DFT results

When orthorhombic Hf2TiCoV4Ge4 (space group Amm2) (at 15 GPa) is calculated with r²SCAN, the mean density of states in a window of roughly ±0.4 eV centred on EF is 0.634 states/eV per atom.
We ran LDA on ScIrGa2 (space group Cmcm) (+3% uniaxial strain along [010]) and found that its mean atomic volume is 16.2 Å3/atom.
When rhombohedral CdBi2HfO6 (space group R3) is calculated with SevenNet-0 (machine-learned potential), the C44 is 25.37 GPa, the Poisson's ratio from the Hill-averaged bulk and shear moduli is 0.368, the isotropic aggregate VP is 3.618 km/s, the vt (polycrystal) is 1.654 km/s and the Debye temperature from elastic constants is 224.5 K.
We ran MS-B86bl on tetragonal CuMnAs (space group P4/nmm) (remark: not the ground state) and found that its magnetic moment is 1.16 μ_B/atom.